Computed values

According to DFT (LDA), WHfS3Se [#156] has a density of states within about 0.2 eV of the Fermi level of 0.256 states/eV per atom.

At the PBE+D3(BJ) level, ReWS4 [#6] (uniaxial [100] strain of +3%) shows a density of states within about 0.2 eV of the Fermi level of 0.446 states/eV per atom, an energy relative to the unstrained cell of 6.655 meV/atom and a uniaxial stress, positive in tension of 3.979 GPa.

According to DFT-r2SCAN, face-centered cubic Mo has a density of states within about 0.2 eV of the Fermi level of 1.200 states/eV per atom and a mean Fermi velocity of 5.597 10⁵ m/s.

According to DFT-PBEsol, rock-salt SiC [#225] (+1% equibiaxial strain in (001)) has a density of states within about 0.2 eV of the Fermi level of 0.147 states/eV per atom, an energy relative to the unstrained cell of 2.045 meV/atom, a mean in-plane stress, positive in tension of 4.064 GPa and a mean Fermi velocity of 5.104 10⁵ m/s.

At the DFT-PBE level, FeMn [#123] (remark: doubtful: a missing or small moment may come from starting with too little spin, or none) shows a density of states within about 0.2 eV of the Fermi level of 1.490 states/eV per atom and a mean Fermi velocity of 3.210 10⁵ m/s.

At the DFT-PBE level, InGaP2 [#166] shows a density of states within about 0.2 eV of the Fermi level of 0.559 states/eV per atom.

At the DFT-r2SCAN level, WSiC2 [P63mc] shows a density of states within about 0.2 eV of the Fermi level of 0.437 states/eV per atom.

According to DFT-PBEsol, MoN [#194] (+0.8% equibiaxial strain in (0001)) has a density of states within about 0.2 eV of the Fermi level of 0.386 states/eV per atom, an energy relative to the unstrained cell of 2.788 meV/atom and a mean in-plane stress, positive in tension of 5.667 GPa.

At the DFT-r2SCAN level, Ti2CAl [#166] (at a pressure of 2 GPa) shows a density of states within about 0.2 eV of the Fermi level of 0.316 states/eV per atom and a mean Fermi velocity of 4.328 10⁵ m/s.

At the DFT-PBE level, WOS [#65] (uniaxial [100] strain of -1%) shows a density of states within about 0.2 eV of the Fermi level of 0.420 states/eV per atom, an energy relative to the unstrained cell of 1.761 meV/atom and a uniaxial stress, positive in tension of -3.427 GPa.

According to revTPSS, InBNAs [#156] (using the InBNP cell parameters) has a density of states within about 0.2 eV of the Fermi level of 0.394 states/eV per atom.

According to DFT-PBEsol, Ti3WIrCu5 [#38] has a density of states within about 0.2 eV of the Fermi level of 0.700 states/eV per atom.

At the DFT (LDA) level, Cu2SeTe [#187] (uniaxial [0001] strain of -0.8%) shows a density of states within about 0.2 eV of the Fermi level of 0.539 states/eV per atom and a mean Fermi velocity of 6.865 10⁵ m/s.

At the DFT (LDA) level, an ultrathin sheet of SbVS4 shows a density of states within about 0.2 eV of the Fermi level of 0.350 states/eV per atom and a largest spin moment on one atom of 0.000 μB.

According to LAK, GeSi4C4Sn [#160] has a density of states within about 0.2 eV of the Fermi level of 0.126 states/eV per atom.

At the WC level, CoCu2 [#139] (-1% equibiaxial strain in (110)) shows a density of states within about 0.2 eV of the Fermi level of 0.821 states/eV per atom, a mean Fermi velocity of 3.538 10⁵ m/s, a spin polarisation near the Fermi level of -60.94 % and a largest spin moment on one atom of 1.594 μB.

According to DFT-PBE, MnSnO3 [R3c] (remark: doubtful) has a density of states within about 0.2 eV of the Fermi level of 0.090 states/eV per atom.

At the DFT-PBE level, Pd2Ge [P63/mmc] shows a density of states within about 0.2 eV of the Fermi level of 0.555 states/eV per atom.

At the DFT-PBEsol level, Ag6GaSn [#25] (-1.5% equibiaxial strain in (001)) shows a density of states within about 0.2 eV of the Fermi level of 0.259 states/eV per atom and a mean in-plane stress, positive in tension of -2.061 GPa.

According to DFT-PBEsol, LuCoGa5 [#123] (uniaxial [001] strain of -3%) has a density of states within about 0.2 eV of the Fermi level of 0.313 states/eV per atom.

At the vdW-DF-cx level, C15 ZrMo2 [#227] (+1.6% equibiaxial strain in (001)) shows a density of states within about 0.2 eV of the Fermi level of 0.562 states/eV per atom, an energy relative to the unstrained cell of 6.794 meV/atom and a mean in-plane stress, positive in tension of 3.700 GPa.

According to DFT-PBEsol, B2 YZn [Pm-3m] has a density of states within about 0.2 eV of the Fermi level of 1.147 states/eV per atom, a mean Fermi velocity of 2.931 10⁵ m/s, a Drude plasma energy (mean over directions) of 4.162 eV and a resistivity times mean free path, ρλ (mean over directions) of 10.05 10⁻¹⁶ Ω m².

According to DFT (LDA), Rb2Cu2Cl3Br3 [#8] has a density of states within about 0.2 eV of the Fermi level of 0.657 states/eV per atom.

At the DFT-r2SCAN level, NiAs-type PtSb [#194] (-1% equibiaxial strain in (0001)) shows a density of states within about 0.2 eV of the Fermi level of 0.450 states/eV per atom, a mean Fermi velocity of 7.330 10⁵ m/s, an energy relative to the unstrained cell of 2.480 meV/atom and a mean in-plane stress, positive in tension of -1.957 GPa.